VRh3 in Pm-3m, cubic, Hf_V center, 1/8 substitution by PBEsol+DMFT → largest lasting moment of a d shell in the paramagnet 0.104 μB, largest instantaneous moment of a d shell 1.856 μB
Y8C3NS4 in R-3m, rhombohedral, Cl_S center (site 2 of 2), 1/8 substitution by DFT (r2SCAN) → lattice constant a 7.378 Å, lattice constant c 19.01 Å, mean distance from the doped site to its 6 nearest neighbours 2.881 Å, change in volume per atom 0.084 %
MgHf2In3(110) surface in P4/mmm, tetragonal, film thickness 8.8 Å by DFT (PBEsol) → work function 3.97 eV
Cd7ZnS8 in Imm2, neutral Cd vacancy (site 2 of 4), 32-atom cell, from the pure elements by r2SCAN+D4 (remark: doubtful: it includes the strain energy of another functional's geometry) → formation energy 3.12 eV